Computed values

r²SCAN+rVV10 predicts that a Bi(0001) coating on CaSnO₃(001) (orthorhombic perovskite type) (remark: this method failed a lab check: a work of adhesion's change between two substrates) has a work of separation (WoS) of 0.47 J/m² and a work of adhesion (capped at twice the metal surface energy) of 0.47 J/m².
r²SCAN+rVV10 predicts that trigonal La₂O₃(0001) with a Bi₂OS₂(001) overlayer has a work of interfacial separation of 0.44 J/m², a shortest distance across the interface of 2.91 Å and an interface dipole potential step ΔV of 0.25 eV.
r²SCAN+rVV10 predicts that CuZn(110) on ZrN(001) (rock salt structure) has a work of separation (WoS) of 2.23 J/m², a work of adhesion (capped at twice the metal surface energy) of 2.23 J/m², a contact angle (CA) of 68 degrees and a vertical distance across the interface of 2.45 Å.
r²SCAN+rVV10 predicts that Pnma MoO3(100) on Cmcm MgTi2O5(001) has a work of interfacial separation of 0.33 J/m², a shortest distance across the interface of 2.13 Å and an interface dipole potential step ΔV of 1.12 eV.
r²SCAN+rVV10 gives a Pd(111) coating on Li₃PO₄(010) (lithiophosphate type) (remark: this method failed a lab check: a work of adhesion's change between two substrates) a work of separation (WoS) of 0.75 J/m², a work of adhesion (capped at twice the metal surface energy) of 0.75 J/m² and a contact angle (CA) of 127 degrees.
r²SCAN+rVV10 gives P-6m2 WN(0001) on Fm-3m Co(111) a work of interfacial separation of 5.86 J/m², a shortest distance across the interface of 2.42 Å and a contact potential difference Φ(WN) − Φ(Co) of 0.07 eV.
r²SCAN+rVV10 predicts that NbAu₂(101̄0) with a NbSb₂(101̄) overlayer has a work of interfacial separation of 2.71 J/m², a shortest distance across the interface of 2.71 Å and a contact potential difference Φ(NbSb₂) − Φ(NbAu₂) of 0.81 eV.
r²SCAN+rVV10 predicts that Nb₂C(011) with a ThTe(110) overlayer has a work of interfacial separation of 2.16 J/m², a shortest distance across the interface of 2.48 Å and a contact potential difference Φ(ThTe) − Φ(Nb₂C) of -1.27 eV.
r²SCAN+rVV10 gives Cmcm Nb2B3(010) on I4/mcm Fe2B(001) a work of interfacial separation of 4.90 J/m², a shortest distance across the interface of 1.85 Å and a contact potential difference Φ(Nb₂B₃) − Φ(Fe₂B) of -1.31 eV.
r²SCAN+rVV10 predicts that a CuZn(110) coating on MoC(101̄0) (tungsten carbide type) has a work of separation (WoS) of 3.15 J/m², a work of adhesion (capped at twice the metal surface energy) of 3.15 J/m², a contact angle (CA) of 18 degrees and a vertical distance across the interface of 1.73 Å.
r²SCAN+rVV10 gives Si(100) with a t-ZrO₂(100) overlayer a work of interfacial separation of 1.53 J/m², a shortest distance across the interface of 1.70 Å and an interface dipole potential step ΔV of -1.87 eV.
r²SCAN+rVV10 gives K₂PdCl₄(001) with a Ti₅Si₄(001) overlayer (remark: this method failed a lab check: work of separation) a work of interfacial separation of 2.00 J/m².
r²SCAN+rVV10 gives K₂Pt(110) with a CdZnTe₂(100) [zincblende (110)] overlayer a work of interfacial separation of 0.83 J/m², a shortest distance across the interface of 2.45 Å and an interface dipole potential step ΔV of 2.21 eV.
r²SCAN+rVV10 predicts that a Cu(001) coating on SnO2-ended BaSnO₃(001) (cubic perovskite type) (remark: this method failed a lab check: a work of adhesion's change between two substrates) has a work of separation (WoS) of 1.67 J/m², a work of adhesion (capped at twice the metal surface energy) of 1.67 J/m² and a contact angle (CA) of 100 degrees.
r²SCAN+rVV10 predicts that a K(110) coating on TiSi-ended Ti₅Si₃(101̄1) (Mn5Si3 type) has a work of separation (WoS) of 0.91 J/m², a work of adhesion (capped at twice the metal surface energy) of 0.26 J/m², a contact angle (CA) of 0 degrees and a vertical distance across the interface of 2.20 Å.
r²SCAN+rVV10 predicts that Pm-3m YPt3(100) on Pnma PbCl2(100) (remark: this method failed a lab check: work of separation) has a work of interfacial separation of 1.41 J/m².